Compound & System & Method & Remark & Result \\
\hline
free-standing HfO$_{2}$ slab (parent phase: monoclinic P21/c, orientation: (100), cation layers: 6) & adsorbate density 1 H$_{2}$O/27 Å² on each face & r²SCAN+rVV10 & not checked against measurements & mean surface M–(μ_2-O) bond distance 1.97 Å; mean QTAIM charge of surface O with 2 nearest-neighbour cations -1.22 e; mean surface M–(μ_4-O) bond distance 2.21 Å; mean QTAIM charge of surface O with 4 nearest-neighbour cations -1.36 e; average M–OH bond length for surface OH coordinated to 1 cation 2.03 Å; mean QTAIM charge of surface OH with 1 nearest-neighbour cation -0.66 e \\
vacuum-separated Hf$_{0.5}$Zr$_{0.5}$O$_{2}$ (112) slab containing 12 cation planes and constructed from the tetragonal structure (space group P42/nmc) & Miller indices referred to a 3.6 × 3.6 × 5.2 Å cell, alternating Hf and Zr planes, clean surface & r²SCAN+rVV10 & not checked against measurements; it may have no barrier to the lower form; only metastable & mean surface M–(μ_2-O) bond distance 2.02 Å; mean QTAIM charge of surface O with 2 nearest-neighbour cations -1.25 e; mean surface M–(μ_3-O) bond distance 2.11 Å; mean QTAIM charge of surface O with 3 nearest-neighbour cations -1.31 e \\
slab model of the orthorhombic Pca21 ZrO$_{2}$ (101) surface (free-standing, 8 cation layers) & polar c axis, OH⁻ groups added to the positive face and H⁺ ions to the negative face, 2 of each per 37 Å² surface cell & r²SCAN+rVV10 & not checked against measurements; it may have no barrier to the lower form; only metastable & mean M–(μ_2-O) bond distance on the face with negative bound charge 2.10 Å; average Bader charge of O bonded to 2 cations at the negative polar face -1.35 e; mean M–(μ_3-O) bond distance on the face with negative bound charge 2.14 Å; average Bader charge of O bonded to 3 cations at the negative polar face -1.31 e; d$_{avg}$(OH–cation) for 2-fold coordination at the negative polar surface 2.23 Å; mean q$_{Bader}$ of OH bound to 2 cations (P− surface) -0.72 e \\